First-principles data

Si (Fd-3m), F interstitial at the Lomer dislocation, Burgers vector 1/2⟨110⟩, line along ⟨110⟩, glide plane (001), core structure: 5/7 ring, one defect per 15.4 Å of line by HSE06 on r²SCAN geometries (remark: the same calculation in r2SCAN missed its lab check; the crystal between the cell's cores is strongly sheared) → binding energy to the dislocation (positive = attractive) at a Fermi level 0.23 eV above the VBM 1.19 eV, binding energy to the dislocation (positive = attractive) at a Fermi level 0.93 eV above the VBM 1.40 eV
SiC (P63mc), B on Si's site at the C core of the basal 90° Shockley partial, 4H polytype, Burgers vector 1/3⟨1-100⟩, line along ⟨11-20⟩, glide plane (0001), core structure: glide set, with the double-period reconstruction, one defect per 12.3 Å of line by r²SCAN (remark: this method missed its lab check in Si) → binding energy to the dislocation (positive = attractive) at a Fermi level 0.48 eV above the VBM 1.00 eV, binding energy to the dislocation (positive = attractive) at a Fermi level 2.4 eV above the VBM 0.46 eV
GaAs (F-43m), Ga-site Si in the core of the 90° Ga-core Shockley partial, Burgers vector 1/6⟨112⟩, line along ⟨110⟩, glide plane (111), core structure: glide set, with the double-period reconstruction, one defect per 16.0 Å of line by HSE06 on r²SCAN geometries (remark: the same calculation in r2SCAN missed its lab check in Si; includes the potential of a charged line, which depends on the cell) → binding energy to the dislocation (positive = attractive) at a Fermi level 0.45 eV above the VBM 0.71 eV, binding energy to the dislocation (positive = attractive) at a Fermi level 1.19 eV above the VBM 0.71 eV